DFT results

| Crystal | Symmetry | System | Functional | Remark | Result |
|---|---|---|---|---|---|
| (001)-oriented YScIr surface | Pnma | 8.6 Å thick film | MACE-MPA-0 (machine-learned potential) | - | surface energy σ 0.98 J m-2 |
| ZrNb2MoS8 | Pmm2 | - | r2SCAN+D3(BJ) | - | volume per atom 19.9 A^3/atom |
| LaY4Au5 | - | thin (110)-oriented layer, thickness ~10 Å, Ni replacing the outermost Au atoms | HSE06 | - | theoretical bandgap energy 0.00 eV |
| MgNiSn2 | Cmmm | - | HSE06 | doubtful: it includes the strain energy of another functional's geometry | ΔHf -0.17 eV atom⁻¹ |
| AgCu2BiF8 | I422 | neutral F vacancy (V_F), calculated in a cell of 24 atoms | HSE06 | doubtful | theoretical widest DOS gap near the Fermi level EF 1.450 eV |
| (10-10)-oriented YNi2Ge surface | P6_3/mmc | 10.5 Å thick film | PBEsol | - | surface energy σ 2.02 J m-2 |
| ordered Sn0.25Si0.75 | Pm | neutral Si vacancy (V_Si) (site 2 of 9), calculated in a cell of 24 atoms | PBEsol | - | N(E) within ~0.4 eV of EF 0.211 states/eV per atom |
| Ca5Zn2Sb | Fmmm | neutral Zn vacancy (site 1 of 2), 32-atom cell | LDA | - | N(E) within ~0.4 eV of EF 0.848 states/eV per atom |
| ordered In0.375Ga0.125Al0.5N | P3m1 | neutral N vacancy (V_N) (site 7 of 8), supercell size: 48 atoms, reference: pure elements | r2SCAN | - | E_f 1.92 eV |
| ScNi2Au | P4/mmm | neutral Sc vacancy (V_Sc), calculated in a cell of 32 atoms | r2SCAN | - | mean outward displacement of first-shell atoms from the defect site -0.055 Å; maximum atomic displacement in the host lattice 0.086 Å |
| ZrCoZn4 | Pmma | - | LDA | - | N(E) within ~0.4 eV of EF 0.519 states/eV per atom |
| Hf5In | P4/mmm | - | PET-OMat-S (machine-learned potential) | - | bulk modulus K 88 GPa |
| (100)-oriented YAsO surface | Imm2 | 7.8 Å thick film | SG4 | - | N(E) within ~0.2 eV of EF 0.116 states/eV per atom |
| ordered Zn0.125Cd0.875Se0.125Te0.875 | Pmm2 | - | LDA | - | harmonic average of the effective mass of holes over crystal directions 0.108 m_e |
| (010)-oriented TbSeO3Cl surface | Pnma | 7.0 Å thick film | HSE06 | - | ionization energy 8.12 eV |
| Ta3B4 | Immm | Se incorporated on the B sublattice (Se_B) (9-fold site), sublattice concentration 1/20 | r2SCAN | - | N(E) within ~0.4 eV of EF 0.298 states/eV per atom |
| MgAl2GeN4 | I-42m | (100) surface, 4.5 Å film | PBEsol | - | surface energy σ 3.48 J m-2 |
| (10-11)-oriented ZnGeO3 ilmenite surface | - | 8.2 Å thick film | LDA | - | ionization energy 7.19 eV |
| La2CoSi | R3m | neutral Si interstitial, 28-atom cell, from the pure elements | HSE06 | doubtful: it includes the strain energy of another functional's geometry | E_f -0.71 eV |
| NaBaAgSnS4 | I-4 | - | r2SCAN | - | ΔHf -1.18 eV atom⁻¹ |
| CaPdCuGa | R3m | - | PET-OMAD-S (machine-learned potential) | - | softest optical mode frequency at q = 0 (negative if unstable) 66.09 cm⁻¹ |
| Ti3TaAl2N2 | P3m1 | neutral native N interstitial (N_i), calculated in a cell of 32 atoms | HSE06 | - | N(E) within ~0.4 eV of EF 0.324 states/eV per atom |
| TaMo2 | Fd-3m | - | HSE06 | - | theoretical bandgap energy 0.00 eV |
| Ta4W5 | I4/mmm | - | r2SCAN | - | cell parameter a 9.676 Å; unit-cell edge length c 3.210 Å; crystal density 18.16 g/cm^3; average nearest-neighbour interatomic distance 2.758 Å; minimum atomic pair distance r_min 2.755 Å |